{"compound": "reaction Ti(N(CH3)2)3(Cp)* → Ti(N(CH3)2)2(Cp)* + N(CH3)2* on Si-terminated C54-TiSi2(111) precovered with 17.6 Ti per nm²", "system": "A = 1.82 nm²", "method": "optB88-vdW//rev-vdW-DF2", "remark": "the same calculation in rev-vdW-DF2 missed its lab check on clean surfaces' barriers; the program warned about an electronic state; an adsorbed state may be short-lived; the surface itself rearranges", "intrinsic activation energy of the surface step, from the adsorbed reactant [eV]": 0.57}
{"compound": "*BH3 → *BH2 + *H on Mo(110) predosed with iodine to 6.2 atoms nm⁻²", "system": "A = 1.12 nm²", "method": "optB88-vdW//rev-vdW-DF2", "remark": "the same calculation in rev-vdW-DF2 missed its lab check on clean surfaces' barriers", "intrinsic activation energy of the surface step, from the adsorbed reactant [eV]": 0.23, "reverse activation energy relative to the separately adsorbed products [eV]": 0.55, "transition-state destabilization relative to the clean surface, both energies referenced to the gas (positive = less stable) [eV]": 0.78}